First-principles data

DFT (PBEsol) gives zinc blende GaN with Lu on 50% of the cation sites (stress-free, one quasi-random Ga24Lu24N48 cell) (remark: not checked against measurements) a ΔE vs. wurtzite (B4) of 100.1 meV per formula unit.
rev-vdW-DF2//r2SCAN+rVV10 predicts that the reaction Hf(hfac)2* + F* + Hhfac(g) → Hf(hfac)3* + HF(g) at a top Hf atom (originally bonded to 5 F and 1 O) on amorphous HfO2 with 6.7 F per nm² (1.19 nm² cell) (remark: not checked against measurements; a state may be metastable; crowded by its periodic images; one patch of a glass that a learned potential made; the surface is metastable, as it has a lower form) has a ligand uptake energy (negative = exothermic) of 0.10 eV.
r2SCAN meta-GGA gives wurtzite AlN with Gd on 8.33% of the cation sites ((0001) film at +2% biaxial strain, one quasi-random Al44Gd4N48 cell) (remark: the same calculation in r2SCAN+rVV10 missed its lab check) an ε_∞,⊥ of 4.55 and an extraordinary component of the high-frequency dielectric tensor, E ∥ c of 4.68.
harmonic transition-state theory on r2SCAN+rVV10//rev-vdW-DF2 gives the reaction Ir(EtCp)(cod)* → Ir(cod)* + (EtCp)* on Ir(111) precovered with 5.0 O per nm² (1.61 nm² cell, cod: 1,5-cyclooctadiene) (remark: the same calculation in rev-vdW-DF2 missed its lab check on clean surfaces' barriers; any barrier to entering the layer is left out; the saddle is mainly another motion than the bond's breaking; may be too fast, as any rise to the separated fragments isn't counted) a decadic logarithm of the reactive sticking coefficient at 300 °C in the absence of blocking by the layer of 0.0.
ωB97M-V//r2SCAN+rVV10 with a CCSD(T) cluster correction predicts that the reaction O-AlMe2* + N2H4 → O-AlMe(NHNH2)* + CH4 (co-reactant's ligand exchange; following O-H* + AlMe3 → O-AlMe2* + CH4; the grafted Al is bonded to one O and one OH of the surface) on α-cristobalite SiO2(101) with 4.9 single silanols per nm² (1.63 nm² cell) (remark: r2SCAN+rVV10 missed its lab check on barriers) has an activation energy from the adsorbed state of 1.10 eV, an apparent activation energy (TS relative to the separated reactants) of -0.01 eV and a backward barrier from the adsorbed products of 0.61 eV.
r2SCAN meta-GGA predicts that an O atom (bonded to 3 In and 1 Zn; 2.66 Å from the defect) at an O vacancy (charge +2; the missing O was bonded to 1 In and 3 Zn; nearest metals Zn at 2.0 Å, In at 2.3 Å, Zn at 2.4 Å, Zn at 2.5 Å and In at 3.6 Å) in amorphous In-Ga-Zn oxide (In:Ga:Zn = 5:1:6) (remark: not checked against measurements; a learned potential made the glass; without the cell's charged background, about 0.2 eV higher per unit of positive charge; with the core hole its sign may differ) has an initial-state O 1s binding energy relative to the average for oxygen in the defect-free film of 0.31 eV and an initial-state O 1s core-level shift (CLS) from the same atom's binding energy in the pristine structure of 0.31 eV.
r2SCAN-D4//ωB97X-D3(BJ) predicts that the gas-phase dissociative electron attachment e⁻ + InEt(hmds) → In(hmds) + C2H5⁻ (hmds: bis(trimethylsilyl)amido) (remark: not checked against measurements) has a thermochemical reaction threshold ΔE(0 K) of 0.93 eV.
ωB97M-V/SMD//B3LYP-D4 gives the aqueous cleavage of the Si-F bond of Si(SiH3)3-F (a cluster model of silicon after a halogen's etch) by OH⁻ (2 further explicit waters, etchant at 1 mol/L, associative path) (remark: this method missed its lab check; no saddle was found, so a constrained structure stands in for it; in ωB97M-V/SMD it lies below a neighboring minimum, so is no barrier from that side) a first transition-state free energy with respect to infinitely separated reactants (silicon–oxygen bond formation and hydrogen transfer, 25 °C) of 32.4 kJ/mol.
RPBE//rev-vdW-DF2 gives SiICH3(ads) → CH3(ads) + SiI(ads) on C54-phase TiSi2(111) with Si termination (remark: not checked against measurements) a surface reaction energy ΔE, each adsorbate in its own cell of 0.48 eV.
RPBE//rev-vdW-DF2 predicts that cyclic C(CH2CH3)CH2CH2CH2CH2CH2 adsorbed on the Mo(111) surface (remark: the same calculation in rev-vdW-DF2 missed its lab check) has a formation energy w.r.t. CH4(g) + H2(g) of 7.63 eV.
DLPNO-CCSD(T)/CBS//B3LYP-D4 plus ωB97M-V/SMD solvation gives aqueous-phase Ge–O hydrolysis of Ge(OH)3-OSiH3, a cluster mimicking the oxide on SiGe, with H3O⁺ as the acid (associative alternative to the lowest reaction path identified, at 1 M etchant with 3 more explicit waters) (remark: this method missed its lab check; probably too high, as the hydronium must stay beside the bond) an overall free-energy barrier ΔG‡ (25 °C, largest climb from the reactants or any earlier minimum) of 75.8 kJ/mol.
transition-state theory on PBEsol with r2SCAN+rVV10's prefactor predicts that a single aluminum atom on the (111) face of platinum (remark: the same calculation in r2SCAN+rVV10 missed its lab check on barriers) has a rate constant k_hop(25 °C) per path, easiest direction of 3.9e+08 s⁻¹, a rate constant k_hop(100 °C) per path, easiest direction of 2.6e+09 s⁻¹, a rate constant k_hop(250 °C) per path, easiest direction of 2.3e+10 s⁻¹ and a rate constant k_hop(400 °C) per path, easiest direction of 7.5e+10 s⁻¹.
optB88-vdW//rev-vdW-DF2 predicts that the conversion of Ta(NH3)Br5* to Ta(HBr)(NH2)Br4* on N-terminated ε-TaN(10-11) (remark: this method puts whole depositions too far uphill) has a surface reaction energy ΔE, each adsorbate in its own cell of 0.92 eV.
HSE06 on r2SCAN geometries gives a Ga atom (neighbours O at 1.81, 1.82, 1.86 and 1.90 Å; nearest metal Zn at 3.09 Å; 2.46 Å from the defect) at interstitial H (charge +1; as a hydroxyl; nearest metals Ga at 2.5 Å, Ga at 2.6 Å, In at 2.6 Å, Ga at 2.9 Å and Zn at 3.1 Å) in amorphous InGaZnO4 (a-InGaZnO4) (remark: such values missed their lab check; a learned potential made the glass) a C_Q(⁷¹Ga) of -18.6 MHz and a quadrupolar asymmetry parameter η_Q of 0.32.
PBEsol + harmonic transition-state theory on rescaled RPBE geometries and vibrations gives interstitial helium diffusion in Ni (Fm-3m, #225) (spin-polarized, FM order) (remark: not checked against measurements; rough, as the barrier is comparable to kT; most of the impurity would be trapped at vacancies, so a measured diffusivity would be lower) a log10 of the diffusion coefficient in m²/s at 100 °C of -7.9, a log10 of the diffusion coefficient in m²/s at 400 °C of -7.2, a log10 of the diffusion coefficient in m²/s at 800 °C of -6.8, an apparent activation energy of the diffusion coefficient at 400 °C of 0.12 eV and a log10 of the diffusion pre-exponential factor D_0 (m²/s) at 400 °C of -6.3.
ωB97M-V/C-PCM//B3LYP-D4 with no outer waters and a literature proton hydration energy predicts that the aqueous equilibrium [CrO3Cl]⁻ + Cl⁻ + H⁺ ⇌ [CrO2Cl2(OH)]⁻ (remark: not checked against measurements, and ωB97M-V/SMD's mean absolute error on binding constants is 8.1 log units) has a log K_eq at 25 °C of -12.6.
r2SCAN ΔSCF on r2SCAN+rVV10 geometries gives a Cl atom (bonded to Si of the surface) of reacted SiH2Cl2 (split into ClH2Si (on Ni and Si) and Cl (on Si)) on clean NiSi(010) slab (Miller indices referred to the Pnma cell with b shortest) (surface coverage 0.89 nm⁻²) (remark: its lab check passed, but had no case like this; the thin slab distorts; the surface is metastable, as it has a lower form; other products may be lower) a Cl 2p3/2 binding energy (referenced to the Fermi level, calibrated to one measured line) of 198.77 eV.
r2SCAN+rVV10 gives the reaction BH2* → BH* + H* (decomposition of an adsorbed fragment; the group's H moves to a surface Ge atom that is three or more bonds from its site, and its B atom bonds to a surface Ge atom that is two bonds from its site) at the two atoms of one dimer (Ge-BH2 and Ge-H) on otherwise uncovered germanium (001) surface with 2×1 periodicity (2.56 nm² supercell) (remark: the surface rearranged as it relaxed) a ΔZPE‡ of -0.13 eV.
r2SCAN meta-GGA gives Hf on Ga's site in wurtzite GaN (P63mc) (charge +1, atom: N with 3 Ga at 1.97 Å and 1 Hf at 2.04 Å, 2.0 Å from the defect) a ground-state q_Bader(N) of -1.65 e and a defect-induced change in the Bader charge on nitrogen of -0.04 e.
PBEsol on r2SCAN geometries gives solute Ta atoms in TiN (Fm-3m, #225) (element-rich limits at μ_i = μ_i(pure element) or where a vacancy formation energy reaches zero, other compounds neglected) (remark: not checked against measurements; this route is in doubt) an activation energy for interstitial diffusion at equilibrium under Ti-rich conditions, referenced to the most stable site of 12.29 eV and an activation energy for interstitial diffusion at equilibrium under N-rich conditions, referenced to the most stable site of 14.82 eV.
transition-state theory on rev-vdW-DF2//r2SCAN+rVV10 predicts that the reaction Ru(cymene)(chd) → Ru(cymene)* + chd* (Ru(cymene)(chd) = (1,3-cyclohexadiene)(p-cymene)ruthenium) at a full inhibitor layer of bis(dimethylamino)dimethylsilane (bound by SiMe2(NMe2)2 → SiC6H17N2* + ½ H2; 1.9 per nm²) on bare (0001) face of ruthenium (lateral cell area 1.57 nm², under 10 Pa of gas) (remark: not checked against measurements; from a constrained structure, not a true saddle; the inhibitors move aside, over an unknown barrier; the top may be a constrained point on the way into the layer; with estimated vibrations) has a log k (base 10, k in s⁻¹) for the surface reaction from the adsorbed state at 250 °C of -30.6.
detailed balance with unit sticking on r2SCAN+rVV10//rev-vdW-DF2 predicts that cyclo[CH2CH2CH2CH2CHCH]/tetragonal MoSi2(112) (Si-terminated) (remark: the same calculation in rev-vdW-DF2 missed its lab check on binding energies) has a desorption rate constant at 200 °C, log10(k/s⁻¹) of 3.2, a desorption rate constant at 300 °C, log10(k/s⁻¹) of 5.8 and a desorption rate constant at 400 °C, log10(k/s⁻¹) of 7.5.
PBEsol (partly with r2SCAN force constants) + T-matrix and Boltzmann transport gives a rhodium-for-aluminum substitution (Rh_Al) in corundum (Al2O3) (1 × 10²⁰ neutral defects per cubic centimeter) (remark: the same calculation in r2SCAN missed its lab check) an average inverse relaxation time for phonon-defect scattering at 2 THz (mass term only) of 0.84 ns⁻¹, an average inverse relaxation time for phonon-defect scattering at 3 THz (mass term only) of 7.0 ns⁻¹, an average inverse relaxation time for phonon-defect scattering at 4 THz (mass term only) of 55 ns⁻¹, an average inverse relaxation time for phonon-defect scattering at 6 THz (mass term only) of 150 ns⁻¹, an average inverse relaxation time for phonon-defect scattering at 8 THz (mass term only) of 74 ns⁻¹ and an average inverse relaxation time for phonon-defect scattering at 12 THz (mass term only) of 38 ns⁻¹.
r2SCAN+rVV10 predicts that a freestanding (011)-oriented ZrO2 thin film 8 cation layers thick, cut from the ferroelectric orthorhombic Pca2_1 phase (polar axis [001], H2O-covered surfaces (1 H2O/38 Å² each)) (remark: not checked against measurements; it may have no barrier to the lower form; only metastable) has a mean cation–O bond length for 2-coordinate O on the negatively polarized surface of 2.03 Å, a mean QTAIM charge of O coordinated by 2 cations at the negative-polarization surface of -1.27 e, a mean cation–O bond length for 3-coordinate O on the negatively polarized surface of 2.10 Å, a mean QTAIM charge of O coordinated by 3 cations at the negative-polarization surface of -1.30 e, an avg. OH–cation bond length (OH bound to 1 cation, negative polar face) of 1.96 Å and an average net Bader charge of 1-fold cation-coordinated OH at the negative polar surface of -0.62 e.